Computed values

Bi2Ge3O9 (P63/m) by r2SCAN+rVV10 → modulus of rigidity (G) 37 GPa, modulus of elasticity in tension 91 GPa
Mn$_{2}$Pd$_{5}$Sn (Pbam, #55) by DFT-r2SCAN → modulus of rigidity (G) 57 GPa, modulus of elasticity in tension 152 GPa
Nb$_{2}$Mn$_{2}$FeSi (C2/m, #12) by DFT-r2SCAN → modulus of rigidity (G) 121 GPa, modulus of elasticity in tension 298 GPa
CuAsTe (Pnma, #62) by DFT-r2SCAN → modulus of rigidity (G) 23 GPa, modulus of elasticity in tension 62 GPa